DFT results

We ran optB88-vdW//r²SCAN+rVV10 on H2O adsorbed on a full inhibitor layer of acetic acid (bound by AcOH + NH2* → C2H3O2* + NH3; 4.3 per nm²) on amorphous Si3N4 film surface with NH2 and NH site densities of 4.3 and 4.3 nm⁻², respectively (surface cell area 1.16 nm²) (remark: r2SCAN+rVV10 missed its lab check on layers' densities and losses; one patch of a glass that a learned potential made; the slab has a lower form) and found that its non-dissociative adsorption energy (negative if bound) is -0.63 eV.

When an In atom (neighbours O at 2.11, 2.18, 2.18, 2.23, 2.25 and 2.35 Å; nearest metal Zn at 3.03 Å; 4.49 Å from the defect) at an O vacancy (charge +1; the missing O was bonded to 4 Zn; nearest metals Zn at 1.8 Å, Zn at 1.9 Å, Zn at 2.0 Å, Zn at 2.3 Å and Ga at 3.5 Å) in amorphous InGaZnO_x (In/Ga/Zn molar ratio 1/1/4) is calculated with LAK on r²SCAN geometries (remark: not checked against measurements; a learned potential made the glass; the isotropic part lacks core polarization; this form is never the stable one in HSE06), the isotropic hyperfine constant A_iso of ¹¹⁵In is 21.6 MHz, the smallest-magnitude principal value of the ¹¹⁵In hyperfine tensor is 21.1 MHz, the second-strongest principal hyperfine coupling to the indium-115 nucleus is 21.2 MHz and the ¹¹⁵In A-tensor principal value (largest by absolute value) is 22.4 MHz.

When vacancy-compensated Dy-doped Pca2₁ ZrO2, Dy on 6.25% of cation sites and vacancies on 1.56% of O sites (zero stress, single Zr30Dy2O63 SQS, homogeneous polarization switching via the tetragonal phase) is calculated with r²SCAN+rVV10 (remark: not checked against measurements), the ferroelectric switching energy barrier is 31.6 meV per formula unit, the energy of the switched state relative to the initial state, with the dopant sites unchanged is 15.6 meV per formula unit and the ferroelectric polarization P_s along c, half of the total reversal 2P_s is 48.0 μC/cm2.

We ran PBE0-D3(BJ) on the gas-phase reaction Ni(dmp)2 → Ni(dmp) + dmp (dmp: 3-dimethylaminopropyl) and found that its interatomic distance from nickel to the carbon atom of the leaving ligand in the reactant is 1.906 Å, its interatomic distance from nickel to the nitrogen atom of the leaving ligand in the reactant is 2.108 Å, its total Wiberg-Mayer bond order to the leaving ligand is 0.89, its Bader charge of the leaving ligand in the reactant is -0.27 e and its vertical bond dissociation energy, electronic energy only is 367 kJ mol⁻¹.

We ran r²SCAN on an O atom (bonded to 4 In; 3.26 Å from the defect) at an O vacancy (charge 0; the missing O was bonded to 4 In; nearest metals In at 1.9 Å, In at 2.1 Å, In at 2.3 Å, In at 2.3 Å and In at 3.4 Å) in amorphous InGaZnO_x (In/Ga/Zn molar ratio 10/1/1) (remark: such values missed their lab check; a learned potential made the glass) and found that its ¹⁷O quadrupole coupling constant (C_Q) is 1.51 MHz and its electric field gradient asymmetry parameter is 0.36.

When the isolated neutral Ge–Ag diatomic system (lowest-energy electronic solution found) is calculated with scalar-relativistic r²SCAN, the energy of the HOMO with the atoms 0.7 Å apart is -5.14 eV, the energy of the HOMO with the atoms 0.8 Å apart is -5.72 eV, the energy of the HOMO with the atoms 0.9 Å apart is -5.53 eV, the energy of the HOMO with the atoms 1 Å apart is -5.06 eV, the energy of the HOMO with the atoms 1.1 Å apart is -5.39 eV and the energy of the HOMO with the atoms 1.2 Å apart is -5.19 eV.

When the gas-phase reaction CH3NC(CH3)NCO → CH3C(N)NCO + CH3 is calculated with a collision-limit estimate on r²SCAN-D4//PBE0-D3(BJ) with Lindemann falloff (remark: not checked against measurements), the log10 of the upper-bound first-order rate constant (s⁻¹) at 300 °C under 100 Pa of N2 is -8.9.

When an O atom (neighbours In at 2.09 Å (which has 5 O), In at 2.11 Å (5 O), In at 2.19 Å (6 O); H at 2.28 Å; 2.28 Å from the defect) at an O vacancy holding two H (charge 0; as two H on metals; the missing O was bonded to 1 In, 1 Ga and 1 Zn; nearest metals Zn at 1.5 Å, Ga at 2.0 Å, In at 2.2 Å, Ga at 2.8 Å and Zn at 3.7 Å) in amorphous InGaZnO_x (In/Ga/Zn molar ratio 2/1/1) is calculated with r²SCAN (remark: such values missed their lab check; a learned potential made the glass; the sign means little, as η is near 1), the ¹⁷O quadrupole coupling constant (C_Q) is 2.74 MHz and the electric field gradient asymmetry parameter is 0.93.

When Ge_i in diamond cubic Si (spin-polarized, total moment 1 μB at charge state +1 and 0 μB at charge state 0, not the lowest-energy structure but a metastable one at charge state 0) is calculated with DD-r²SCAN (remark: one charge is never the lowest (negative U); such values missed their lab check), the Franck–Condon shift d_FC in charge state +1, from the geometry of charge state 0 is 0.49 eV.

We ran harmonic transition-state theory on RPBE//rev-vdW-DF2 on decomposition of adsorbed CH3C(C)O to adsorbed CH3CO and adsorbed atomic carbon on the Ru(0001) surface and found that its log10(k_1/s⁻¹), forward step, T = 200 °C is 7.6, its log10(k_1/s⁻¹), forward step, T = 300 °C is 8.5, its log10(k_1/s⁻¹), forward step, T = 400 °C is 9.1 and its log10 of the backward rate constant in site⁻¹ s⁻¹ at 300 °C and unit coverages is 6.5.

We ran HISS on nitrogen substituting for oxygen in amorphous InGaZnO4 with a low density of 5.53 g/cm³ (O site, first-shell In at 2.13, 2.16, 2.22 and 2.34 Å in the undefected cell) (remark: a learned potential made the glass; not checked against measurements, and a related check on crystals missed; a single hole may be bound too weakly; one site in one model) and found that its transition level ε(0/+) measured down from the CBM is 1.52 eV, its transition level ε(-/0) measured down from the CBM is 1.23 eV, its transition level ε(0/+) measured from the VBM is 1.77 eV and its transition level ε(-/0) measured from the VBM is 2.07 eV.

When the etch step (*O)3Si(OH) + HF(g) + HF(g) → (*O)3SiF + HF(g) + H2O(g) (HF replacing OH, with a second HF as the proton's relay) on non-crystalline SiO2 with free OH at an areal density of 1.4 nm⁻² (initial coordination shell of the reacting Si: 4 O at 1.62, 1.64, 1.64 and 1.66 Å, scissile bond 1.62 Å, supercell area 1.45 nm²) is calculated with r²SCAN+rVV10 (remark: one patch of a glass that a learned potential made; one site of one small amorphous model; the surface is metastable, as it has a lower form), the zero-point energy correction to the co-adsorption energy of the two reactant molecules is 0.18 eV.

When a C atom (in C3H7Si; bonded to 3 H and C) of reacted Si(nPr)Cl3 (split into C3H7Si (on W) and 3 × Cl (on W)) on uncovered (110) face of tungsten (0.88 nm⁻² coverage) is calculated with PBEsol ΔSCF on r²SCAN+rVV10 geometries (remark: not checked against measurements; other products may be lower; a charge-transfer final state, so the main line may lie higher), the core-level C 1s binding-energy shift (relative to C bonded to 3 H and C in gaseous Si(nPr)Cl3, after adding the adsorbate-free surface's work function) is -1.39 eV.

We ran LDA on wurtzite Al0.67Sc0.33N with Ti on 4.17% of the cation sites and C on 4.17% of the anion sites (stress-free, one quasi-random Al30Sc16Ti2C2N46 cell, uniform polarization reversal through the layered hexagonal structure) (remark: the same calculation in r2SCAN+rVV10 missed its lab check; real films switch at far lower fields) and found that its intrinsic coercive field for forward switching, from the steepest slope of the energy path is 7.0 MV/cm and its backward intrinsic coercive field (maximum-slope estimate from the switching path) is 5.6 MV/cm.

We ran ωB97M-V//ωB97X-D3(BJ) on gaseous Ta(CF3)Cl4 (name: tetrachloro(trifluoromethyl)tantalum) and found that its chlorine 3p content of the orbital vacated by vertical electron removal is 37 %, its fluorine 2p content of the orbital vacated by vertical electron removal is 24 %, its carbon 2p content of the orbital vacated by vertical electron removal is 16 %, its tantalum 5d content of the orbital vacated by vertical electron removal is 11 %, its carbon 2s content of the orbital vacated by vertical electron removal is 8 % and its rms radius of the hole orbital for vertical ionization is 2.1 Å.

We ran r²SCAN on an In atom (bonded to 6 O; 2.88 Å from the defect) at interstitial H (charge +1; as a hydroxyl; nearest metals In at 2.4 Å, Ga at 2.7 Å, In at 2.7 Å, In at 2.8 Å and In at 2.9 Å) in amorphous In-Ga mixed oxide with a molar In-to-Ga ratio of 3:1 (remark: not checked against measurements; a learned potential made the glass; without the cell's charged background, about 0.2 eV higher per unit of positive charge; with the core hole its sign may differ) and found that its initial-state In 1s core-level binding energy shift relative to the In average in the defect-free film is 0.21 eV and its In 1s binding energy shift in the initial-state approximation, relative to the same atom without the defect is 0.05 eV.

When alpha-Si4Zr5 is calculated with r²SCAN+rVV10//rev-vdW-DF2 (remark: not checked against measurements), the temperature-dependent free energy of formation evaluated at 200 °C in the harmonic approximation is -0.959 eV/atom, the temperature-dependent free energy of formation evaluated at 300 °C in the harmonic approximation is -0.954 eV/atom and the temperature-dependent free energy of formation evaluated at 400 °C in the harmonic approximation is -0.950 eV/atom.

When AlN (P63mc) (hexagonal wurtzite, compressive loading parallel to [0001], cell otherwise free to deform) is calculated with r²SCAN, the change in volume when compressed to 0.8% strain is -0.5 %, the change in volume when compressed to 2% strain is -1.2 %, the change in volume when compressed to 4% strain is -2.3 %, the change in volume when compressed to 6% strain is -3.2 %, the change in volume when compressed to 8% strain is -4.0 % and the change in volume when compressed to 8.6% strain is -4.3 %.

When the reaction Si3H8(g) → Si2H5* + SiH3* (dissociative adsorption; the two halves go to facing atoms of two dimer rows) at whichever two nearby dimer atoms give the lowest path (bare Ge and bare Ge) on 2×1 reconstruction of the clean Ge(001) surface (2.56 nm² supercell) is calculated with transition-state theory on RPBE//r²SCAN+rVV10 (remark: r2SCAN+rVV10 missed its lab check on barriers), the base-10 logarithm of the per-site rate (s⁻¹, per free site) of barrier crossing from the gas at 1 Torr and 300 °C is -8.8, the base-10 logarithm of the per-site rate (s⁻¹, per free site) of barrier crossing from the gas at 1 Torr and 400 °C is -7.5 and the base-10 logarithm of the per-site rate (s⁻¹, per free site) of barrier crossing from the gas at 1 Torr and 500 °C is -6.5.

When the gas-phase dissociation SnCl(NMe2)2⁻ → Sn(NMe2)2⁻ + Cl is calculated with ωB97M-V//ωB97X-D3(BJ) (remark: not checked against measurements), the ΔE of dissociation at 0 K is 4.58 eV.

We ran detailed balance with unit sticking on r²SCAN+rVV10//rev-vdW-DF2 on SiH3I/TaSi2(10-12) (Si-terminated) (remark: the same calculation in rev-vdW-DF2 missed its lab check on binding energies) and found that its base-10 logarithm of the desorption rate constant in s⁻¹ at 200 °C is 11.5, its base-10 logarithm of the desorption rate constant in s⁻¹ at 300 °C is 12.1 and its base-10 logarithm of the desorption rate constant in s⁻¹ at 400 °C is 12.5.

When an O atom (bonded to 2 Ga and 1 Zn; 2.65 Å from the defect) at interstitial H (charge +1; as a hydroxyl; nearest metals Ga at 2.4 Å, Zn at 2.6 Å, Zn at 2.8 Å, Ga at 2.8 Å and In at 3.0 Å) in amorphous InGaZnO_x (In/Ga/Zn molar ratio 1/1/2) is calculated with HSE06 on r²SCAN geometries (remark: such values missed their lab check; a learned potential made the glass), the ¹⁷O quadrupole coupling constant (C_Q) is 5.86 MHz.

We ran rev-vdW-DF2 on the dissociation of adsorbed TiI2 into adsorbed TiI and I on the N/Ti-terminated TiN(100) surface (remark: this method puts whole depositions too far uphill) and found that its surface reaction energy ΔE, each adsorbate in its own cell is 1.18 eV.

When interstitial O in IrAl (Pm-3m) (most stable site, O next to 2 Al and 2 Ir) is calculated with r²SCAN (remark: the real crystal is probably full of vacancies, unlike this ideal one), the O vibrational energy ħω (lowest of three modes, frozen host lattice) is 54 meV, the second-lowest of the three local vibrational mode energies of O (host atoms fixed) is 72 meV and the energy of the highest of the three local vibrational modes of O in a frozen host lattice is 87 meV.